Computed values

Compound  Space group  System  Theory  Remark  Result
Pd3P2S8  P-3m1  -1% biaxial strain in the (0001) plane  r²SCAN  -  directionally averaged hole effective mass (harmonic mean) 1.178 m₀
GeSi5N8  #82  (110) biaxial strain, ε = +2%  r²SCAN  doubtful  directionally averaged hole effective mass (harmonic mean) 1.342 m₀; ΔE vs. the undeformed cell 13.17 meV/atom